DFT results

H_i near the a-HfO2/a-In3GaZn2O8 interface (3.0 Å into the amorphous In3GaZn2O8 from interface 1, bonded to 1 O at charge +1, bonded to 2 O at charge -1) was studied in HISS (remark: one site in one model; shallow levels aren't counted), where its stable charge across the gap of amorphous In3GaZn2O8 equals 1 e.
Within optB88-vdW//rev-vdW-DF2, Al(CH3)I2 on Mo(111) (remark: the same calculation in rev-vdW-DF2 missed its lab check on binding energies) is found to have a harmonic free energy of adsorption at 10 Pa (200 °C) of -2.50 eV, a harmonic free energy of adsorption at 10 Pa (300 °C) of -2.21 eV and a harmonic free energy of adsorption at 10 Pa (400 °C) of -1.93 eV.
Within a collision-limit estimate on ωB97M-V//PBE0-D3(BJ), the gas-phase reaction PH2(tBu) → PH(tBu) + H (remark: not checked against measurements) is found to have a log10 of an upper bound on the high-pressure rate constant in s⁻¹ (200 °C) of -21.2, a log10 of an upper bound on the high-pressure rate constant in s⁻¹ (300 °C) of -14.5 and a log10 of an upper bound on the high-pressure rate constant in s⁻¹ (400 °C) of -9.8.
W on the Nb site (W_Nb) in trigonal NbLiO3 (with the pure elements as reservoirs) was studied in r2SCAN with HSE06 band edges (remark: not checked against measurements), where its formation energy with Fermi level in mid gap equals 1.10 eV and its most stable charge with Fermi level in mid gap equals 1 e.
Within optB88-vdW//rev-vdW-DF2, SiIOC(CH3)(CHC(CH3)(O)) adsorbed at the Co/Si-terminated (110) face of CoSi2 (remark: the same calculation in rev-vdW-DF2 missed its lab check) is found to have a formation energy (against CH4(g), H2O(g), SiH4(g), HI(g) and H2(g)) of 1.89 eV.
CHCHC(ads) → CCHC(ads) + H(ads) on Rh(111) at a CH3C precoverage of 4.0 nm⁻² (1.01 nm² cell) was studied in r2SCAN+rVV10//rev-vdW-DF2 (remark: the same calculation in rev-vdW-DF2 missed its lab check on clean surfaces' barriers; the slab's lower magnetic state isn't used), where its activation barrier from the adsorbed reactant equals 0.68 eV, its reverse activation barrier from the separately adsorbed products equals 0.66 eV and its energy of the transition state less that on the clean surface, both relative to the gas equals 0.19 eV.
Al on C's site in 3C-SiC [F-43m] (charge +3, 2 unpaired electrons, Al relaxed off the site, like an interstitial beside a vacancy) was studied in r²SCAN, where its displacement of Al from the lattice site equals 1.45 Å.
gaseous WSCl (name: chlorosulfidotungsten) was studied in ωB97X-D3(BJ), where its harmonic wavenumber (mode 1 of 3 in ascending order) equals 72 cm-1, its harmonic wavenumber (mode 2 of 3 in ascending order) equals 390 cm-1 and its harmonic wavenumber (mode 3 of 3 in ascending order) equals 578 cm-1.
single Au atom on freestanding 1H-WSe2 monolayer with one Se vacancy in the top Se layer (at the transition state for passing through) was studied in r2SCAN+rVV10, where its height above the sheet's mid-plane equals -1.66 Å, its Bader charge of Au equals -0.33 e, its Hirshfeld moment of Au equals 0.07 μB, its net spin moment equals 1 μB, its shortest Au-Se distance equals 2.32 Å and its shortest Au-W distance equals 2.53 Å.
Within ωB97X-D3(BJ), gaseous CaS (name: calcium monosulfide) is found to have a Hirshfeld charge on the Ca atom of 0.76 e and a Hirshfeld charge on the S atom of -0.76 e.
a Si vacancy near the interface of SiO2 on 4H-SiC(11-20) (6.8 Å into the 4H-SiC from interface 2, at a site bonded to 4 C) was studied in HSE (remark: one site in one model; the defect moves or rebonds away from this site; this method missed its lab check), where its isotropic C-13 hyperfine coupling of the atom with the most spin (charge state +1) equals 118.1 MHz.
Within HSE, N on Se's site in free-standing monolayer WSe2 (2H) under 2% biaxial tension is found to have a highest stable charge of 0.00 e and a lowest stable charge of -1 e.